ScGaO3 (space group P63/mmc), electrons | HSE06+SOC | thermopower at 900 K for a doping level of 1e+18 cm⁻³ -518 μV K⁻¹ | thermopower at 900 K for a doping level of 1e+19 cm⁻³ -322 μV K⁻¹ | thermopower at 900 K for a doping level of 1e+20 cm⁻³ -147 μV K⁻¹
SrMg(SO4)2 (space group R-3), mobile electrons | r2SCAN+SOC | (S²σ/τ)_max at T = 300 K 2.9 ×10¹⁰ W/(m K² s) | (S²σ/τ)_max at T = 600 K 10 ×10¹⁰ W/(m K² s) | (S²σ/τ)_max at T = 900 K 23 ×10¹⁰ W/(m K² s)
CuCr3(PO4)4 (space group Pm) | r2SCAN+U (remark: without LO-TO splitting) | ω_max(Γ) 1150 cm-1
WMo2S6 (space group P-6m2) | r²SCAN | refractive index for light polarized perpendicular to the c axis 3.709 | refractive index nc (E ∥ c) 2.225
K3B6O10Br (space group R3m) | r²SCAN | static dielectric constant κ 5.1
CdInPSe (space group R3m), holes | r2SCAN+SOC (remark: The undoped crystal's own electrons and holes change the coefficient by 10 μV/K or more up to 10¹⁸ per cm³ at 900 K, and the second set's often at heavier doping and lower temperature too. Those values hang on the gap, and on giving electrons and holes the same relaxation time. r2SCAN usually makes a gap too narrow. HSE06 gives these bands a gap of 1.29 eV) | thermopower at 600 K for a doping level of 1e+18 cm⁻³ 609 μV K⁻¹ | thermopower at 600 K for a doping level of 1e+19 cm⁻³ 413 μV K⁻¹ | thermopower at 600 K for a doping level of 1e+20 cm⁻³ 232 μV K⁻¹ | thermopower at 600 K for a doping level of 1e+21 cm⁻³ 98 μV K⁻¹
YbPo (space group Fm-3m), mobile electrons | r2SCAN+SOC (remark: The undoped crystal's own electrons and holes change the coefficient by 10 μV/K or more up to 10²⁰ per cm³ at 300 K, up to 10²¹ at 600 K and up to 10²¹ at 900 K, and the second set's often at heavier doping and lower temperature too. Those values hang on the overlap, and on giving electrons and holes the same relaxation time. r2SCAN can close a real gap. HSE06 gives these bands a gap of 0.45 eV) | thermopower at 600 K for a doping level of 1e+18 cm⁻³ -76 μV K⁻¹ | thermopower at 600 K for a doping level of 1e+19 cm⁻³ -76 μV K⁻¹ | thermopower at 600 K for a doping level of 1e+20 cm⁻³ -75 μV K⁻¹ | thermopower at 600 K for a doping level of 1e+21 cm⁻³ -61 μV K⁻¹
EuIBr (space group Pnma), at 600 K | r2SCAN+rVV10 | upper cut-off frequency enclosing 50% of the integrated spectral thermal conductivity κ(ω) for 100 nm grains 37 cm-1 | upper cut-off frequency enclosing 90% of the integrated spectral thermal conductivity κ(ω) for 100 nm grains 75 cm-1